Calculations on calcium replacing aluminum (CaAl) in GaAl3P4 [P-43m] (an ordered alloy, with the pure elements as reservoirs) with rev-vdW-DF2 with HSE06 band edges (remark: not converged with the cell's size; not checked against measurements) yield a midgap formation energy of 1.20 eV and an energetically most favorable charge state, Fermi level halfway between VBM and CBM of -1 e.

Calculations on fluorine replacing selenium (FSe) in MgZn7Se8 [F-43m] (an ordered alloy, on the 16e site with 3 Zn + 1 Mg neighbours at a mean 2.47 Å, with the pure elements as reservoirs) with r2SCAN with HSE06 band edges (remark: not checked against measurements) yield a midgap formation energy of -1.82 eV and an energetically most favorable charge state, Fermi level halfway between VBM and CBM of 1 e.

With r2SCAN+rVV10 with HSE06 band edges, we obtain for cobalt replacing bismuth (CoBi) in rhombohedral bismuth selenide [R-3m] (with the pure elements as reservoirs) (remark: not checked against measurements) a midgap formation energy of 1.25 eV and an energetically most favorable charge state, Fermi level halfway between VBM and CBM of -1 e.

Calculations on titanium replacing zinc (TiZn) in MgZn3Se4 [P-43m] (an ordered alloy, with the pure elements as reservoirs) with rev-vdW-DF2 with HSE06 band edges (remark: not checked against measurements) yield a midgap formation energy of 0.03 eV and an energetically most favorable charge state, Fermi level halfway between VBM and CBM of 1 e.

Calculations on a gold interstitial defect (Au_i) in luzonite Ga3AlAs4 [P-43m] (an ordered alloy, with the pure elements as reservoirs) with HSE06 (remark: a lower state may be missing; not checked against measurements) yield a midgap formation energy of 2.47 eV, an energetically most favorable charge state, Fermi level halfway between VBM and CBM of 1 e, a formation energy (charge +1, Fermi level at VBM) of 1.63 eV and a formation energy (charge -1, Fermi level at VBM) of 4.15 eV.

Calculations on cobalt replacing aluminum (CoAl) in InAlP2 [P-4m2] (with the pure elements as reservoirs) with rev-vdW-DF2 with HSE06 band edges (remark: not checked against measurements) yield a midgap formation energy of 2.12 eV and an energetically most favorable charge state, Fermi level halfway between VBM and CBM of -1 e.

Calculations on an argon interstitial defect (Ar_i) in orthorhombic antimony selenide [Pnma] (with the pure elements as reservoirs) with rev-vdW-DF2 with HSE06 band edges (remark: a lower state may be missing; not converged with the cell's size; not checked against measurements) yield a midgap formation energy of 1.62 eV and an energetically most favorable charge state, Fermi level halfway between VBM and CBM of 0.00 e.

Calculations on a silver interstitial defect (Ag_i) in inverse spinel zinc orthostannate [P4122] (with the pure elements as reservoirs) with HSE06 (remark: a lower state may be missing; not checked against measurements) yield a midgap formation energy of 2.72 eV, an energetically most favorable charge state, Fermi level halfway between VBM and CBM of 1 e, a formation energy (charge +2, Fermi level at VBM) of 0.19 eV and a formation energy (charge +1, Fermi level at VBM) of 1.06 eV.

Calculations on Sr on Al's site in AlSb [F-43m] (with the pure elements as reservoirs) with rev-vdW-DF2 with HSE06 band edges (remark: not converged with the cell's size; not checked against measurements) yield a midgap formation energy of 0.51 eV and an energetically most favorable charge state, Fermi level halfway between VBM and CBM of -1 e.

With HSE06, we obtain for rhodium replacing aluminum (RhAl) in zincblende aluminum phosphide (with the pure elements as reservoirs) (remark: a hybrid suits this metal reservoir poorly; not checked against measurements) a midgap formation energy of 2.08 eV, an energetically most favorable charge state, Fermi level halfway between VBM and CBM of 0.00 e, a formation energy (charge +2, Fermi level at VBM) of 1.30 eV, a formation energy (charge +1, Fermi level at VBM) of 1.35 eV, a formation energy (charge 0, Fermi level at VBM) of 2.08 eV and a formation energy (charge -1, Fermi level at VBM) of 3.62 eV.

With r2SCAN with HSE06 band edges, we obtain for calcium replacing indium (CaIn) in InAl3P4 [P-43m] (an ordered alloy, with the pure elements as reservoirs) (remark: not checked against measurements) a midgap formation energy of 0.14 eV and an energetically most favorable charge state, Fermi level halfway between VBM and CBM of -1 e.

With HSE06, we obtain for a magnesium interstitial defect (Mg_i) in GaAlSb2 [P-4m2] (an ordered alloy, with the pure elements as reservoirs) (remark: a lower state may be missing; the guest may have taken a host atom's site; not checked against measurements) a midgap formation energy of 1.06 eV, an energetically most favorable charge state, Fermi level halfway between VBM and CBM of 0.00 e and a formation energy (charge 0, Fermi level at VBM) of 1.06 eV.

With HSE06, we obtain for a gold interstitial defect (Au_i) in sellaite (magnesium fluoride) (with the pure elements as reservoirs) (remark: a lower state may be missing; not checked against measurements) a midgap formation energy of 6.14 eV, an energetically most favorable charge state, Fermi level halfway between VBM and CBM of 1 e, a formation energy (charge +1, Fermi level at VBM) of 1.41 eV and a formation energy (charge -1, Fermi level at VBM) of 13.33 eV.

Calculations on indium replacing germanium (InGe) in Ge4SeS3 [P-1] (an ordered alloy, on the 2i site with 3 S neighbours at a mean 2.44 Å, with the pure elements as reservoirs) with r2SCAN+rVV10 with HSE06 band edges (remark: not checked against measurements) yield a midgap formation energy of -0.45 eV and an energetically most favorable charge state, Fermi level halfway between VBM and CBM of -1 e.

With r2SCAN with HSE06 band edges, we obtain for rhenium replacing boron (ReB) in zincblende boron phosphide [F-43m] (with the pure elements as reservoirs) (remark: not checked against measurements) a midgap formation energy of 4.16 eV and an energetically most favorable charge state, Fermi level halfway between VBM and CBM of 0.00 e.

Calculations on gallium replacing aluminum (GaAl) in rhombohedral lanthanum aluminate (with the pure elements as reservoirs) with rev-vdW-DF2 with HSE06 band edges (remark: not checked against measurements) yield a midgap formation energy of 3.44 eV and an energetically most favorable charge state, Fermi level halfway between VBM and CBM of 0.00 e.